{"compound": "amorphous oxide of Ga and Zn in the atomic ratio 2:1", "system": "10 O atoms (those within 4 Å of the defect) at an O vacancy (charge +2; the missing O was bonded to 2 Ga and 1 Zn; nearest metals Zn at 1.9 Å, Ga at 2.5 Å, Ga at 2.8 Å, Ga at 2.8 Å and Ga at 3.2 Å)", "method": "r2SCAN", "remark": "not checked against measurements; a learned potential made the glass; without the cell's charged background, about 0.2 eV higher per unit of positive charge", "average initial-state O 1s BE shift vs. the same atoms in the defect-free cell [eV]": 0.19}
{"compound": "amorphous In-Ga-Zn oxide (In:Ga:Zn = 1:3:6)", "system": "14 O atoms (those within 4 Å of the defect) at an O vacancy holding one H (charge -1; as H on metal; the missing O was bonded to 4 Zn; nearest metals Zn at 1.6 Å, Zn at 1.8 Å, Zn at 1.8 Å, Zn at 2.3 Å and Zn at 3.1 Å)", "method": "r2SCAN", "remark": "not checked against measurements; a learned potential made the glass; metals trap two of the electrons, and in HSE06 such forms are almost never as stable as charge +1; without the cell's charged background, about 0.2 eV higher per unit of positive charge", "average initial-state O 1s BE shift vs. the same atoms in the defect-free cell [eV]": -0.18}
{"compound": "amorphous In-Ga-Zn oxide (In:Ga:Zn = 1:3:2)", "system": "12 non-hydroxyl O atoms (those within 4 Å of the defect) at interstitial H (charge +1; as a hydroxyl; nearest metals Ga at 2.3 Å, Ga at 2.4 Å, Zn at 2.5 Å, Zn at 2.9 Å and Ga at 3.1 Å)", "method": "r2SCAN", "remark": "not checked against measurements; a learned potential made the glass; includes a lasting rearrangement of the glass; without the cell's charged background, about 0.2 eV higher per unit of positive charge", "average initial-state O 1s BE shift vs. the same atoms in the defect-free cell [eV]": 0.07}
{"compound": "amorphous Ga₂O₃", "system": "12 non-hydroxyl O atoms (those within 4 Å of the defect) at interstitial H (charge -1; as a hydroxyl; nearest metals Ga at 2.4 Å, Ga at 2.6 Å, Ga at 2.8 Å, Ga at 2.8 Å and Ga at 2.9 Å)", "method": "r2SCAN", "remark": "not checked against measurements; a learned potential made the glass; metals trap two of the electrons; without the cell's charged background, about 0.2 eV higher per unit of positive charge", "average initial-state O 1s BE shift vs. the same atoms in the defect-free cell [eV]": -0.01}
{"compound": "amorphous oxide of In and Zn in the atomic ratio 1:2", "system": "13 O atoms (those within 4 Å of the defect) at an O vacancy holding one H (charge -1; as H on metal; the missing O was bonded to 2 In and 2 Zn; nearest metals Zn at 1.9 Å, In at 2.1 Å, In at 2.3 Å, Zn at 2.7 Å and Zn at 3.2 Å)", "method": "r2SCAN", "remark": "not checked against measurements; a learned potential made the glass; it may ionize in a larger cell; metals trap two of the electrons, and in HSE06 such forms are almost never as stable as charge +1; without the cell's charged background, about 0.2 eV higher per unit of positive charge", "average initial-state O 1s BE shift vs. the same atoms in the defect-free cell [eV]": 0.02}
{"compound": "amorphous oxide of In and Ga in the atomic ratio 1:5", "system": "17 non-hydroxyl O atoms (those within 4 Å of the defect) at interstitial H (charge +1; as a hydroxyl; nearest metals Ga at 2.3 Å, Ga at 2.6 Å, Ga at 2.8 Å, Ga at 2.8 Å and Ga at 2.8 Å)", "method": "r2SCAN", "remark": "not checked against measurements; a learned potential made the glass; without the cell's charged background, about 0.2 eV higher per unit of positive charge", "average initial-state O 1s BE shift vs. the same atoms in the defect-free cell [eV]": 0.17}
{"compound": "amorphous Ga-Zn oxide (Ga:Zn = 1:1)", "system": "12 O atoms (those within 4 Å of the defect) at interstitial H (charge -1; as H on metal; nearest metals Zn at 1.6 Å, Zn at 1.8 Å, Ga at 3.1 Å, Ga at 3.2 Å and Zn at 3.3 Å)", "method": "r2SCAN", "remark": "not checked against measurements; a learned potential made the glass; usually not the lowest form at this charge; without the cell's charged background, about 0.2 eV higher per unit of positive charge", "average initial-state O 1s BE shift vs. the same atoms in the defect-free cell [eV]": 0.00}
{"compound": "amorphous Ga-Zn oxide (Ga:Zn = 5:1)", "system": "12 O atoms (those within 4 Å of the defect) at an O vacancy holding one H (charge +1; as H on metal; the missing O was bonded to 3 Ga; nearest metals Ga at 1.8 Å, Ga at 2.3 Å, Ga at 3.1 Å, Zn at 3.1 Å and Ga at 3.5 Å)", "method": "r2SCAN", "remark": "not checked against measurements; a learned potential made the glass; without the cell's charged background, about 0.2 eV higher per unit of positive charge", "average initial-state O 1s BE shift vs. the same atoms in the defect-free cell [eV]": 0.15}